Calculated properties

When MoSi₂ thermal ALD using MoCl₅ as the first precursor and SiH₂I₂ as the second, on the Mo/Si-terminated tetragonal MoSi₂(110) substrate (doses: 10 Pa for 2 s then 100 Pa for 10 s, with 5 s purges) is calculated with a mean-field microkinetic model on optB88-vdW//rev-vdW-DF2 (worse than guessing on published processes) (remark: this model missed its lab check; some by-products' volatility is assumed; self-limited growth; the amount may depend on the film's assumed reach), the net Mo atom uptake per ALD cycle at 400 °C is 5.5 atoms/nm² and the net Si atom uptake per ALD cycle at 400 °C is 11 atoms/nm². We ran a mean-field microkinetic model on optB88-vdW//rev-vdW-DF2 (worse than guessing on published processes) on thermal atomic layer deposition of Mo on Mo(111) from MoOCl₄ and H₂O, with MoOCl₄ dosed first (doses: 10 Pa for 2 s then 100 Pa for 10 s, with 5 s purges) (remark: this model missed its lab check; a real surface may go on oxidising; saturation is unsure, as dense layers rebuild the surface; etching; that may be false, as this functional puts deposition too far uphill; etching may be this functional's error) and found that its net Mo atom uptake per ALD cycle at 200 °C is -2.7 atoms/nm².